DFT results

At the optB88-vdW//rev-vdW-DF2 level, the surface reaction Cu(CH3C(O)CHC(CH2)O)(ad) → Cu(ad) + CH3C(O)CHC(CH2)O(ad) on Al/Cu-terminated η2-CuAl (001) in the b < c < a axis convention (remark: this method puts whole depositions too far uphill) shows a reaction energy (each species adsorbed separately) of -0.17 eV.
At the optB88-vdW//rev-vdW-DF2 level, the surface reaction Al(CH3)2Cl2* + RuCl3* ⟶ Ru(CH3)Cl3* + Al(CH3)Cl2* on the Al/Ru-terminated RuAl(110) slab (remark: this method puts whole depositions too far uphill; a bond is so stretched that an adsorbate may be little more than its pieces) shows a reaction energy (each species adsorbed separately) of -1.02 eV.
At the r²SCAN+rVV10 level, the reaction O-H* + (O)2Zr(NMe2)2* → (O)3Zr(NMe2)* + HNMe2 (later ligand exchange; following O-H* + Zr(NMe2)4 → O-Zr(NMe2)3* + HNMe2 and then O-H* + O-Zr(NMe2)3* → (O)2Zr(NMe2)2* + HNMe2; the grafted Zr is bonded to two O and one OH of the surface) on α-Al2O3(0001) hydroxylated to 15.3 bridging OH/nm² (A_cell = 1.37 nm²) (remark: not checked against measurements) shows a reaction energy (to the separated products) of 0.11 eV, a reaction energy (to the adsorbed products, before desorption) of -0.91 eV and a desorption energy of the gaseous product of 1.02 eV.
At the rev-vdW-DF2 level, the reaction Ni(tmeda)Cl2* + AlI3* → Ni(tmeda)Cl* + AlClI3* on Al-terminated NiAl(100) (tmeda: tetramethylethylenediamine) (remark: this method puts whole depositions too far uphill; an adsorbate has partly split) shows a reaction energy (each species adsorbed separately) of -0.38 eV.
According to r²SCAN+rVV10//rev-vdW-DF2, SiH3F* → SiH2F* + H* on the Ni/Si-terminated NiSi(010) surface (lattice parameters b < a < c) (remark: not checked against measurements; a bond is so stretched that an adsorbate may be little more than its pieces) has a reaction energy (each species adsorbed separately) of -0.84 eV.
At the HSE06-D3(BJ)//r²SCAN+rVV10 level, the etch step F2(g) → F (on a further Ge) + F (on the site's own Ge), with none of the surface's bonds parted, though Ge-Ge is stretched to 3.0 Å (the first reaction of F2 near the Ge-Ge back bond of (*Ge)2(*GeH)GeH) on (100) germanium with a 2×1 dimer reconstruction and every dimer atom singly H-terminated (A_cell = 1.28 nm²) (remark: not checked against measurements; its electronic state is in doubt) shows a reaction energy (from the separated reactants to the product) of -3.68 eV.
According to optB88-vdW//rev-vdW-DF2, NH3* → NH2* + H* on Ru(10-15) with 1.2 nm⁻² of preadsorbed 1,3-cyclohexadiene (1.69 nm² cell, chd: 1,3-cyclohexadiene) (remark: not checked against measurements) has a reaction energy (each species adsorbed separately) of -0.60 eV.
At the r²SCAN+rVV10//rev-vdW-DF2 level, the reaction SiCl2OCH(CH3)2* → SiClOCH(CH3)2* + Cl* on Si/Ti-terminated Ti5Si3(0001) (remark: not checked against measurements; run without spin, with rev-vdW-DF2's change with spin added; the program warned about an electronic state) shows a reaction energy (each species adsorbed separately) of -1.36 eV.
According to r²SCAN+rVV10//rev-vdW-DF2, CH3CH2CH(a) → CH3CH2C(a) + H(a) on the Al-terminated (10-11) face of Ni2Al3 (remark: not checked against measurements) has a reaction energy (each species adsorbed separately) of -0.58 eV.
According to RPBE//rev-vdW-DF2, the reaction Ir(MeCp)* → Ir* + (MeCp)* on Ir(100) (remark: this method puts whole depositions too far uphill) has a reaction energy (each species adsorbed separately) of 0.58 eV.
At the rev-vdW-DF2 level, the reaction Zr(MeCp)(CH3)* → Zr(MeCp)* + CH3* on Al-terminated D023-ZrAl3(110) (remark: this method puts whole depositions too far uphill) shows a reaction energy (each species adsorbed separately) of -0.09 eV.
At the RPBE//rev-vdW-DF2 level, the elementary step Rh(CH2CHCH2)2* + O* → Rh(CH2CHCH2)* + CH2CH(CH2)O* on Rh(100) (remark: this method puts whole depositions too far uphill) shows a reaction energy (each species adsorbed separately) of 0.45 eV.
At the optB88-vdW//rev-vdW-DF2 level, the reaction Ru(cyclo[C(CHCH3)CHCHCHCH])* → Ru* + cyclo[C(CHCH3)CHCHCHCH]* on Ru/Si-terminated CsCl-type RuSi(110) precovered with 12.3 Si per nm² (0.97 nm² cell) (remark: this method puts whole depositions too far uphill; the surface itself rearranges) shows a reaction energy (each species adsorbed separately) of 0.02 eV.
According to ωB97M-V//r²SCAN+rVV10, the ligand transfer F* + Al(CH3)3 → CH3* + AlF(CH3)2, which hands CH3 to a top In atom (originally bonded to 3 O and 3 F; already with 1 CH3 in place of as many F) on fluorine-terminated bixbyite-type In2O3(111) with a F surface density of 3.4 nm⁻² (1.78 nm² slab cell) (remark: not checked against measurements; other bonds change too) has a reaction energy (from the separated reactants to the separated products) of -0.19 eV, a reaction energy (from the separated reactants to the adsorbed products, before desorption) of -2.72 eV and a desorption energy of the gaseous product of 2.53 eV.
According to HSE06-D3(BJ)//r²SCAN+rVV10 with a ωB97M-V cluster correction, the etch step (*Ge)GeF3 + F(g) → *Ge• + GeF4(g) (F• breaking the last Ge-Ge back bond; once the site has reacted with 2 F2) on Si0.5Ge0.5(100)-(2×1), with one F on each dimer atom (1.22 nm² slab cell) (remark: not checked against measurements; one random arrangement of the alloy; other bonds change too) has a reaction energy (from the separated reactants to the separated products) of -2.70 eV, a reaction energy (from the separated reactants to the adsorbed products, before desorption) of -3.24 eV and a desorption energy of the gaseous product of 0.55 eV.
According to rev-vdW-DF2//r²SCAN+rVV10, the reaction O-SiH3* + OH → O-SiH2(OH)* + H (ligand's substitution by a radical; following O-H* + SiH3(NiPr2) → O-SiH3* + HNiPr2; the grafted Si is bonded to one O of the surface) on α-cristobalite SiO2(101) with 4.9 single silanols per nm² (1.63 nm² cell) (remark: not checked against measurements) has a reaction energy (from the separated reactants to the separated products) of -2.00 eV, a reaction energy (from the separated reactants to the adsorbed products, before desorption) of -2.08 eV and a desorption energy of the gaseous product of 0.09 eV.
At the RPBE//rev-vdW-DF2 level, the reaction cyclo[C(CCH2)CCHCHCH]* → cyclo[CCCHCHCH]* + CH2C* on Co/Si-terminated CoSi2(110) (remark: not checked against measurements; the surface itself rearranges) shows a reaction energy (each species adsorbed separately) of 0.50 eV.
According to r²SCAN on r²SCAN+rVV10 geometries, the reaction Si-O + H2 → Si-H + H-O of one molecule with one Si-O bond in amorphous Si40O70 (SiOₓ, x = 1.75) (site-averaged over 3 representative bonds) (remark: the same calculation in r2SCAN+rVV10 missed its lab check on reaction energies; the glass is a bond-switching model) has a reaction energy (from the free gas and the empty glass, negative if favourable) of 1.82 eV.
At the r²SCAN on r²SCAN+rVV10 geometries level, the reaction Se-Se + H2S → Se-SH + H-Se of one molecule with one Se-Se bond in a-GeSe2 (typical homopolar bond of 2.35 Å, target Se with 1 Se and 1 Ge neighbours, departing Se with 1 Se and 1 Ge neighbours, making 94° with the bond) (remark: the same calculation in r2SCAN+rVV10 missed its lab check on reaction energies; a learned potential made the glass) shows a reaction energy (from the free gas and the empty glass, negative if favourable) of 0.40 eV.
At the RPBE//r²SCAN+rVV10 level, the etch step (*Si)2(*SiH)Si(NH2) + HBr(g) → (*Si)2(*SiH)SiBr + NH3(g) (HBr replacing NH2) on Si(100)-(2×1) saturated with coadsorbed NH2 and H (one of each per dimer, NH2 in a same-side arrangement along the row) (A_cell = 1.18 nm²) (remark: not checked against measurements) shows a reaction energy (from the separated reactants to the separated products) of -0.75 eV, a reaction energy (from the separated reactants to the adsorbed products, before desorption) of -0.44 eV and a desorption energy of the gaseous product of -0.31 eV.
According to HSE06-D3(BJ)//r²SCAN+rVV10, the etch step (*N)2SiF2 + HF(g) + HF(g) → (*N)SiF3 + *NH + HF(g) (HF breaking the Si-N back bond, with a second HF as the proton's relay; once the site has reacted with 1 HF; the site also has a dative bond to *NH2) on β-Si3N4(0001) passivated by 6.0 NH2 and 6.0 NH per nm² (1.50 nm² slab cell) (remark: not checked against measurements; other bonds change too) has a reaction energy (from the separated reactants to the separated products, at the best site found) of -1.41 eV.
At the r²SCAN+rVV10//rev-vdW-DF2 level, NH3(a) → NH2(a) + H(a) on the Si-terminated (110) face of Mo5Si3 (remark: not checked against measurements) shows a reaction energy (each species adsorbed separately) of -0.89 eV.
At the RPBE//r²SCAN+rVV10 level, the reaction WCl4* → WCl3* + Cl* (further dissociation; following WCl5 → WCl4* + Cl*; the grafted W is bonded to four Ta of the surface) on bare Ta(110) (1.23 nm² cell) (remark: not checked against measurements; other bonds change too; the starting surface has a lower form) shows a reaction energy of -1.73 eV.
According to RPBE//rev-vdW-DF2, Cu(cyclo-CCHCHCHCH)* → Cu* + cyclo-CCHCHCHCH* on Cu(111) (remark: this method puts whole depositions too far uphill; an adsorbate's ring lies on the surface, and has nearly left its metal) has a reaction energy (each species adsorbed separately) of 0.53 eV.